Formula & Symmetry & Functional & Bulk modulus [GPa] \\
\hline
rhombohedral Zr2Co3Sn2 & R3m & r²SCAN & 134 \\